Simulation summary

At the DFT-PBE level, the (100) face of Al2 Co1 Cu1 Ru2 (Cmmm) (6.2 Å thick film) shows a density of states within about 0.2 eV of the Fermi level of 1.164 states/eV per atom, a spin polarisation near the Fermi level of -24.35 % and a largest spin moment on one atom of 1.552 μB. According to DFT-PBEsol, the (010) face of Mo1 Nb1 W1 (Fmm2) (4.6 Å thick film) has a density of states within about 0.2 eV of the Fermi level of 1.085 states/eV per atom. According to DFT-PBE, As2 Mo1 Nb1 (P3̄m1) has a density of states within about 0.2 eV of the Fermi level of 0.475 states/eV per atom and a mean Fermi velocity of 3.994 10⁵ m/s. At the DFT (LDA) level, the (110) surface of Co (Fm-3m) (7.5 Å film) shows a density of states within about 0.2 eV of the Fermi level of 1.070 states/eV per atom, a spin polarisation near the Fermi level of -68.79 % and a largest spin moment on one atom of 1.785 μB. At the DFT (LDA) level, an atomically thin sheet of Br2 Pd1 (R3̄m) (layer count 3) shows a density of states within about 0.2 eV of the Fermi level of 1.722 states/eV per atom. According to DFT (LDA), the (110) face of Ge1 Mo1 Si1 (I4mm) (11.4 Å thick film) has a density of states within about 0.2 eV of the Fermi level of 0.540 states/eV per atom. According to AM05, the (001) face of C3 Ta2 Zr1 (Immm) (4.8 Å thick film) has a density of states within about 0.2 eV of the Fermi level of 0.601 states/eV per atom. At the DFT (LDA) level, a sheet of CdFeBr4 (C2/m) (1 layer) shows a density of states within about 0.2 eV of the Fermi level of 0.977 states/eV per atom, a spin polarisation near the Fermi level of -100 % and a largest spin moment on one atom of 3.359 μB. According to DFT-PBE, the (11-20) surface of PtAg (P-6m2) (8.4 Å film) has a density of states within about 0.2 eV of the Fermi level of 0.662 states/eV per atom. According to DFT-PBE, β-Nb₂N (P3̄1m) has a density of states within about 0.2 eV of the Fermi level of 0.403 states/eV per atom. According to DFT-PBE, Al1 Mo1 Ti2 (Fm3̄m) has a density of states within about 0.2 eV of the Fermi level of 0.705 states/eV per atom and a mean Fermi velocity of 3.163 10⁵ m/s. At the DFT-PBE level, Co1 Li1 O2 (P4/mmm) (remark: doubtful) shows a density of states within about 0.2 eV of the Fermi level of 0.585 states/eV per atom. At the DFT-PBE level, HfMoCN (P3m1) shows a density of states within about 0.2 eV of the Fermi level of 0.369 states/eV per atom, a mean Fermi velocity of 3.499 10⁵ m/s, a shear modulus (Hill average) of 166.8 GPa, a Young's modulus (Hill average) of 417.1 GPa, an elastic constant C11 of 495.1 GPa and an elastic constant C12 of 184.0 GPa. According to DFT (LDA), a slab cut parallel to the (0001) plane of Cu (around 14 angstroms thick, outermost copper swapped out for silver) has a density of states within about 0.2 eV of the Fermi level of 0.282 states/eV per atom. According to DFT-r2SCAN, the (100) face of Ge1 Si1 W1 (C2/m) (12.0 Å thick film) has a density of states within about 0.2 eV of the Fermi level of 0.487 states/eV per atom. According to RPBE, the (110) face of full-Heusler VCo₂Si (4.0 Å thick film) has a density of states within about 0.2 eV of the Fermi level of 0.819 states/eV per atom, a spin polarisation near the Fermi level of -13.93 % and a largest spin moment on one atom of 0.447 μB.